Computed values

Σ3 (112) symmetric tilt grain boundary about the [11̄0] axis in CsCl-type NiAl, with Cu substituting for Al, segregant areal density 1.24 nm^-2
functional: PBEsol
remark: not checked against measurements
E_seg (best site, relative to the matching site in bulk NiAl, negative if bound): -0.33 eV